bare W(110) slab, tetrakis(dimethylamido)hafnium adsorbed on a full inhibitor layer of trimethylamine (bound by NMe3 → C3H8N* + ½ H2; 3.4 per nm²), less one molecule per cell,, 1.48 nm² cell / transition-state theory on rev-vdW-DF2//r2SCAN+rVV10 (remark: not checked against measurements; with estimated vibrations) / log10 of the molecular desorption rate constant in s⁻¹ at 150 °C 11.7
pristine TiN(100), (1-ethyl-1,4-cyclohexadiene)(ethylbenzene)ruthenium adsorbed on a full inhibitor layer of acetylacetone (enol) (bound by Hacac → C5H7O2* + ½ H2; 3.4 per nm²), 1.78 nm² cell / transition-state theory on optB88-vdW//r2SCAN+rVV10 (remark: not checked against measurements; with estimated vibrations) / log10 of the molecular desorption rate constant in s⁻¹ at 150 °C 9.8 / log10 of the molecular desorption rate constant in s⁻¹ at 250 °C 11.6 / log10 of the molecular desorption rate constant in s⁻¹ at 350 °C 12.8
amorphous HfO₂ surface bearing 6.7 OH groups per nm², tricarbonyl(trimethylenemethane)ruthenium adsorbed on a full inhibitor layer of trimethoxy(propyl)silane (bound by Si(nPr)(OMe)3 + H* → SiC5H13O2* + CH4O; 2.5 per nm²), 1.19 nm² cell / transition-state theory on ωB97M-V//r2SCAN+rVV10 (remark: not checked against measurements; one patch of a glass that a learned potential made; with estimated vibrations) / log10 of the molecular desorption rate constant in s⁻¹ at 150 °C 11.9 / log10 of the molecular desorption rate constant in s⁻¹ at 250 °C 13.0
amorphous Al2O3 with 7.2 OH per nm², full inhibitor layer of octylphosphonic acid (bound by OctPO3H2 → OctPO3H2*), 1.11 nm² cell, 4.5 molecules per nm² / transition-state theory on optB88-vdW//r2SCAN+rVV10 (remark: r2SCAN+rVV10 missed its lab check on layers' densities and losses; one patch of a glass that a learned potential made; some protons have moved; the slab has a lower form) / log10 of the molecular desorption rate constant in s⁻¹ at 150 °C -5.6 / log10 of the molecular desorption rate constant in s⁻¹ at 250 °C -0.2 / log10 of the molecular desorption rate constant in s⁻¹ at 350 °C 3.5 / log10 of the molecular desorption rate constant in s⁻¹ at 450 °C 6.1
a-Si₃N₄ with an areal density of 4.3 per nm² for NH₂ and 4.3 per nm² for NH, tetrakis(dimethylamido)molybdenum adsorbed on a full inhibitor layer of acetic acid (bound by AcOH + NH2* → C2H3O2* + NH3; 4.3 per nm²), 1.16 nm² cell / transition-state theory on rev-vdW-DF2//r2SCAN+rVV10 (remark: not checked against measurements; one patch of a glass that a learned potential made; the slab has a lower form; with estimated vibrations) / log10 of the molecular desorption rate constant in s⁻¹ at 150 °C 12.8
bare Cu(111) slab, tricarbonyl(trimethylenemethane)ruthenium adsorbed on a full inhibitor layer of 1,3-dimethylimidazol-2-ylidene (bound by IMe → C5H7N2* + ½ H2; 3.4 per nm²), 1.48 nm² cell / transition-state theory on optB88-vdW//r2SCAN+rVV10 (remark: not checked against measurements; with estimated vibrations) / log10 of the molecular desorption rate constant in s⁻¹ at 150 °C 11.6 / log10 of the molecular desorption rate constant in s⁻¹ at 250 °C 12.8
amorphous SiO₂ surface bearing 4.1 OH groups per nm², H2 adsorbed on a full inhibitor layer of 1,2,4-triazole (bound by triazole + OH* → C2H2N3* + H2O; 3.4 per nm²), 1.45 nm² cell / transition-state theory on optB88-vdW//r2SCAN+rVV10 (remark: r2SCAN+rVV10 missed its lab check on layers' densities and losses; one patch of a glass that a learned potential made; the slab has a lower form) / log10 of the molecular desorption rate constant in s⁻¹ at 150 °C 12.5 / log10 of the molecular desorption rate constant in s⁻¹ at 250 °C 12.7 / log10 of the molecular desorption rate constant in s⁻¹ at 350 °C 12.7 / log10 of the molecular desorption rate constant in s⁻¹ at 450 °C 12.8
bare Ru(0001), MoO2Cl2 adsorbed on a full inhibitor layer of 3-hexyne (bound by hexyne → C6H9* + ½ H2; 3.2 per nm²), less one molecule per cell,, 1.57 nm² cell / transition-state theory on r2SCAN+rVV10 (remark: not checked against measurements; with estimated vibrations) / log10 of the molecular desorption rate constant in s⁻¹ at 250 °C 12.3
Si(100)-(2×1) with H-Si-Si-H surface dimers (one H per dimer atom), butylphosphonic acid adsorbed, 1.18 nm² cell / transition-state theory on HSE06-D3(BJ)//r2SCAN+rVV10 (remark: not checked against measurements) / log10 of the molecular desorption rate constant in s⁻¹ at 150 °C 10.2 / log10 of the molecular desorption rate constant in s⁻¹ at 250 °C 11.8 / log10 of the molecular desorption rate constant in s⁻¹ at 350 °C 12.9